compound; space group; case; method; remark; result
ordered PbSe₀.₅Te₀.₅(001) surface; No. 129; film 12.6 angstroms in thickness; r²SCAN; -; electron affinity 3.68 eV
LaPdSn₂; No. 63; -; HSE06; doubtful: it includes the strain energy of another functional's geometry; energy of formation -0.94 eV/atom
MgSc₂Ge₂; No. 127; -; PET-OMat-S (machine-learned potential); -; volume 19.5 Å³/atom
Cs₂MgSnS₄; No. 121; -; HSE06; -; volume 30.5 Å³/atom
K₂WO₃S; No. 12; neutral W monovacancy, supercell size: 28 atoms, reference: pure elements; HSE06; doubtful; defect formation energy 3.73 eV
LiCrSe₂; -; (112̄0) slab, slab thickness ca. 7 Å, Miller indices {110} in the underlying cubic lattice, Na substitution at the outermost Li positions; PBEsol; -; net moment 0.75 μB/atom
Hf3ZrTaS6Se4; Cm; -; MACE-MPA-0 (machine-learned potential); doubtful: it includes the strain energy of another functional's geometry; energy of formation -1.36 eV/atom
Pt₃Te₂(101̄1) surface; No. 155; film 14.1 angstroms in thickness; PBEsol; -; surface energy 0.71 J/m2
CdInAsS; R3m; (11-20) surface, 6.3 Å film; HSE06; -; electron affinity 3.89 eV
Pt₆Cu₃NiAl₆; No. 107; -; r²SCAN; -; volume 14.1 Å³/atom
AgBC4P2N2; Cmm2; -; PBEsol; -; theoretical band gap 3.15 eV
Nb₆Mo₅Al; No. 71; -; r²SCAN; -; volume 16.7 Å³/atom